DFT results

Calculations on the (11-20) surface of ordered K0.5Na0.5GeAs (P3m1) (3.8 Å film) with HSE06 yield a mean distance to the nearest neighbour of 2.611 Å, a distance between the film's outermost nuclei of 3.147 Å and a shortest distance between two atoms of 2.374 Å. With r2SCAN, we obtain for the (110) surface of CaMgAu2 (P4/mmm) (9.7 Å film) a mean distance to the nearest neighbour of 2.869 Å, a distance between the film's outermost nuclei of 7.768 Å and a shortest distance between two atoms of 2.766 Å. With r2SCAN, we obtain for the (11-20) surface of HfTe (P-6m2) (5.5 Å film) a mean distance to the nearest neighbour of 2.878 Å, a distance between the film's outermost nuclei of 4.534 Å and a shortest distance between two atoms of 2.857 Å. With HSE06, we obtain for the (001) surface of B-tantalum pentoxide (5.4 Å film) a mean distance to the nearest neighbour of 1.821 Å, a distance between the film's outermost nuclei of 5.277 Å and a shortest distance between two atoms of 1.728 Å.